| crystal | space group | functional | remark | net magnetic moment μ [μ_B/atom] |
|---|---|---|---|---|
| B2F14NiZn2 | P-3, trigonal | r²SCAN+rVV10 | - | 0.00 |
| Ca4MgSe2Te3 | Immm, orthorhombic | r²SCAN | - | 0.00 |
| CsHf2Ti4GaSi9Te2 | Pmm2 | r²SCAN+rVV10 | - | 0.00 |
| intermetallic YMg5 | P21/m, monoclinic | r²SCAN | - | 0.00 |
| indium monochloride | Cmcm, orthorhombic | r²SCAN | - | 0.00 |
| intermetallic Sc2ZrWOs4 | P4/mmm, tetragonal | r²SCAN | - | 0.00 |
| Y2PdSe | Cmcm | r²SCAN | - | 0.00 |
| Ba4Ir4KO24Sr3Ta4 | P-43m, cubic | r²SCAN | the magnetic order is undecided | 0.02 |
| carbon dioxide phase I | - | r²SCAN+rVV10 | - | 0.00 |
| Ag2Hg2S4SeSi | P21, monoclinic | r²SCAN | - | 0.00 |
| BaTa2MoO6 (barium tantalum molybdenum oxide) | P-62m, hexagonal | r²SCAN | - | 0.00 |
| intermetallic PdCu3 | P63/mmc, hexagonal | r²SCAN | - | 0.00 |